r²SCAN run on hexagonal trirubidium antimonide (No. 194) finished: crystal density = 3.175 g/cm3, mean nearest-neighbour distance = 3.713 Å, lattice constant a = 6.370 Å, lattice parameter c = 11.26 Å, average first-shell bond length around the Rb site = 4.037 Å; vs lab value: a = 6.29, c = 11.17 Å (Na3As type); Rb3Sb (cubic): density = 3.64 g/cm³ (X-ray density)
GGA-PBEsol run on As3GaIn2 (No. 44) finished: crystal density = 5.517 g/cm3, mean nearest-neighbour distance = 2.516 Å, lattice constant a = 4.200 Å, lattice parameter b = 12.61 Å, lattice parameter c = 5.956 Å, mean bond length between the As site and its 4 nearest neighbours = 2.577 Å
r²SCAN run on Si2Th3 (No. 127) finished: crystal density = 9.713 g/cm3, mean nearest-neighbour distance = 2.874 Å, lattice constant a = 7.855 Å, lattice parameter c = 4.169 Å, average first-shell bond length around the Si site = 2.498 Å; vs lab value: density = 9.8 g/cm³ (X-ray), a = 7.841, c = 4.166 Å (tetragonal)
r²SCAN run on BiHfNaO6Ti (No. 216) finished: crystal density = 7.375 g/cm3, mean nearest-neighbour distance = 2.118 Å, lattice constant a = 7.933 Å, mean bond length between the Bi site and its 12 nearest neighbours = 2.805 Å
GGA-PBEsol run on Nb2O5 (diniobium pentoxide) (No. 59) finished: crystal density = 4.547 g/cm3, mean nearest-neighbour distance = 1.862 Å, lattice constant a = 3.817 Å, lattice parameter b = 12.90 Å, lattice parameter c = 3.943 Å, mean bond length between the Nb site and its 5 nearest neighbours = 1.962 Å; vs lab value: Nb2O5 (phase not stated): density = 4.5 g/cm³
GGA-PBE run on Cs2NiF6 (caesium hexafluoronickelate(IV)) (No. 225) finished: crystal density = 3.889 g/cm3, mean nearest-neighbour distance = 2.133 Å, lattice constant a = 9.081 Å, mean bond length between the Cs site and its 12 nearest neighbours = 3.243 Å; vs lab value: a = 8.92 Å (cubic)
PBE+D3(BJ) run on B3N4Sc (No. 25) finished: crystal density = 2.768 g/cm3, mean nearest-neighbour distance = 1.498 Å, lattice constant a = 2.634 Å, lattice parameter b = 5.453 Å, lattice parameter c = 5.572 Å, mean bond length between the Sc site and its 3 nearest neighbours = 1.961 Å
GGA-PBE run on Ge5C3 (P3m1) finished: crystal density = 5.614 g/cm3, mean nearest-neighbour distance = 2.011 Å, lattice constant a = 3.354 Å, mean bond length between the C site and its 4 nearest neighbours = 1.972 Å